Calculations on an unsupported 1.14-nm-thick nanosheet with (110) faces, made of tetragonal tungsten silicide (WSi2) in I4/mmm (5 atomic layers, with 5.6 N atoms/nm² adsorbed in an ordered layer on the top face) with DFT-r2SCAN yield a N height above the topmost atom of the film of 1.04 Å, a smallest N adatom–Si nearest-neighbour separation of 1.84 Å and a smallest N adatom–W nearest-neighbour separation of 1.99 Å.

Calculations on a rearranged form of bare monoclinic ZrO2(001), after replacing 8.4 O per nm² by S (1.07 nm² cell) with r²SCAN+rVV10 (remark: a rebuilt layer, which a real surface needn't reach) yield a vacuum-referenced VBM of the slab's upper half of -7.17 eV and a CBM of the slab's upper half vs. vacuum of -5.03 eV.